Computed values

[DFT-r2SCAN] K2NaCrAs2 (Ibam): E_form = -0.5 eV per atom
[DFT-r2SCAN] Na2MoPdAs2 (P-4m2): E_form = -0.5 eV per atom
[r2SCAN+U] FeSbOF6 (Cc, #9): E_form = -2.4 eV per atom
[r2SCAN+rVV10] PdBrCl (P3m1, #156): E_form = -0.5 eV per atom
[r2SCAN+D4] Hg7O6Cl2 (P-1): E_form = -0.5 eV per atom
[r2SCAN+U] NiCoFeO4 (Imma): E_form = -1.4 eV per atom
[DFT-r2SCAN] Ca2Ni3Cu (R-3m): E_form = -0.1 eV per atom
[DFT-PBE] Cr2VO3Cl3 (Pmmn, #59): E_form = -1.7 eV per atom